Calculated properties

Calculations on TlPuF4 [P4/mmm] with r2SCAN+U yield a magnetization M of 0.0 μB/atom.
Calculations on tetragonal Pt2MnZr [No. 139] with DFT-r2SCAN yield a magnetization M of 0.0 μB/atom.